Computed values

GaAlSb2 (Pca21), (110) surface, 10.6 Å film; PBEsol (remark: doubtful: the gap is so narrow that the bands may be crossed or inverted); theoretical band gap 0.08 eV
Mg2VO3 (Immm), neutral point defect Va(Mg), 48-atom cell; r²SCAN+rVV10 (remark: doubtful: the moment doesn't fit the electron count, so bands are partly filled on this k-mesh); theoretical largest eigenvalue gap in the neighborhood of the Fermi level 2.317 eV; theoretical occupied-unoccupied gap 0.000 eV
Ge7Si2C3 (Cm), neutral point defect v(Ge) (site 1 of 7), 36-atom cell; r2SCAN; electronic DOS in a window of about ±0.4 eV centered on the Fermi energy 0.091 states/eV per atom
Y2Rh5P2 (P4/mmm), Se substituting for P, 1 in 8; r2SCAN; unit-cell parameter a 4.108 Å; lattice parameter c 8.682 Å; mean dopant–neighbour distance over the 5 closest atoms 2.518 Å; volumetric strain based on volume per atom 1.520 %
Pd3Ag (Pm-3m), (111) surface, 11.3 Å film; r2SCAN; mean NN distance 2.771 Å; vertical distance between the film's topmost and bottommost nuclei 9.297 Å; minimum atomic pair distance r_min 2.763 Å
Pd4Cu3In2 (C2/m), (001) surface, 15.9 Å film; r²SCAN+SOC; electronic DOS in a window of about ±0.2 eV centered on the Fermi energy 0.318 states/eV per atom
BeZnSnGeP4 (I-4); PBEsol; directional harmonic mean hole mass ⟨1/mh*⟩⁻¹ 0.207 m_e; Hill shear modulus 49.83 GPa; Hill-averaged Young's modulus 124.0 GPa; elastic modulus C11 125.6 GPa; elastic modulus C12 57.14 GPa; elastic modulus C13 57.46 GPa
Sr2Au3Bi (Fmmm), neutral point defect v(Au) (site 1 of 2), 36-atom cell; PBEsol; electronic DOS in a window of about ±0.4 eV centered on the Fermi energy 0.317 states/eV per atom
BaAs2Te2Se6 (P-1); HSE06; unit-cell parameter a 5.784 Å; cell length b 7.340 Å; lattice parameter c 8.713 Å; D_calc 4.796 g/cm³; mean NN distance 2.531 Å; minimum atomic pair distance r_min 2.371 Å
AcFBrI (R3m), isolated sheet, 1 layer; rVV10; ΔHf -2.88 eV per atom
La7Ac (Fm-3m); MACE-MPA-0 (machine-learned potential); Hill shear modulus 16.53 GPa; Hill-averaged Young's modulus 39.93 GPa; elastic modulus C11 35.88 GPa; elastic modulus C12 16.25 GPa; elastic modulus C44 23.43 GPa; max. Γ phonon freq. (computed cell) 72.78 cm^-1
RuPt (P-6m2), (11-20) surface, 4.1 Å film; WC; WF 5.19 eV
Sc3Hf2ZrN6 (C2/m); HISS; electronic DOS in a window of about ±0.4 eV centered on the Fermi energy 0.183 states/eV per atom
RbNa2AuO2 (Pnnm), (100) surface, 11.2 Å film; HISS+SOC; valence band maximum below the vacuum level 4.42 eV
Hf2PtSi2 (P4/mbm); r2SCAN; unit-cell parameter a 6.345 Å; lattice parameter c 4.056 Å
Ta5W (P4/mmm), (110) surface, 6.9 Å film; r2SCAN; E_surf 2.75 J/m2